| Formula | Case | Theory | Remark | ΔEB(In 3d) with respect to the pristine-film In average [eV] |
|---|---|---|---|---|
| non-crystalline In–Ga–Zn oxide with [In]:[Ga]:[Zn] = 3:2:1 | In atom (with a share of the trapped electrons; neighbours O at 2.12, 2.20, 2.21 and 2.34 Å; nearest metal Ga at 2.69 Å; 4.77 Å from the defect) at interstitial H (charge -1; as a hydroxyl; nearest metals Ga at 2.3 Å, In at 2.5 Å, Ga at 2.5 Å, In at 2.6 Å and In at 2.9 Å) | r²SCAN ΔSCF | not checked against measurements; a learned potential made the glass; metals trap two of the electrons, and in HSE06 such forms are almost never as stable as charge +1; includes a lasting rearrangement of the glass; without the cell's charged background, about 0.2 eV higher per unit of positive charge | -0.05 |
| amorphous-phase In2O3 | In atom (with a share of the trapped electrons; neighbours O at 2.09, 2.12, 2.27 and 2.38 Å; nearest metal In at 3.05 Å; 1.94 Å from the defect) at an O vacancy holding one H (charge -1; as H on metal; the missing O was bonded to 4 In; nearest metals In at 1.9 Å, In at 2.2 Å, In at 2.4 Å, In at 2.4 Å and In at 3.4 Å) | LAK ΔSCF on r²SCAN geometries | not checked against measurements; a learned potential made the glass; it may ionize in a larger cell; metals trap two of the electrons, and in HSE06 such forms are almost never as stable as charge +1; includes a lasting rearrangement of the glass; without the cell's charged background, about 0.2 eV higher per unit of positive charge | -0.81 |